[GFN1-xTB (tight binding)] Ga3PAs2 (space group No. 8), uniaxially strained by +1% along [010]: elastic strain energy = 0.559 meV/atom, stress along the uniaxial loading direction (positive for tension) = 0.783 GPa
[GGA-PBEsol] Cs2AgInCl6 double perovskite (space group Fm-3m), +2% uniaxial strain along [111]: elastic strain energy = 0.970 meV/atom, stress along the uniaxial loading direction (positive for tension) = 0.599 GPa
[r²SCAN] CaCu5-type YCu5, biaxially strained by -1.5% in the (0001) plane: elastic strain energy = 4.872 meV/atom, mean in-plane stress σ_∥ (positive = tensile) = -3.047 GPa
[PET-OMat-S (machine-learned potential)] Hf2TiSiO8 (space group No. 35), biaxially strained by +2% in the (100) plane: elastic strain energy = 14.73 meV/atom, mean in-plane stress σ_∥ (positive = tensile) = 10.13 GPa
[GGA-PBEsol] trigonal K2GeF6, uniaxially strained by -1% along [0001]: elastic strain energy = 0.413 meV/atom, stress along the uniaxial loading direction (positive for tension) = -0.440 GPa
[MACE-MPA-0+D3(BJ) (machine-learned potential)] InGaAl2O6 (space group R3), +1.6% biaxial strain in the (0001) plane, other dimensions held: elastic strain energy = 8.159 meV/atom, mean in-plane stress σ_∥ (positive = tensile) = 8.030 GPa
[PET-OMat-S (machine-learned potential)] Ti2GaAl (space group No. 25), uniaxially strained by -1.5% along [100]: elastic strain energy = 1.481 meV/atom, stress along the uniaxial loading direction (positive for tension) = -1.995 GPa
[GGA-PBEsol] Mg4Zn3O7 (space group R3m), +1% biaxial strain in the (0001) plane: elastic strain energy = 1.933 meV/atom, mean in-plane stress σ_∥ (positive = tensile) = 3.494 GPa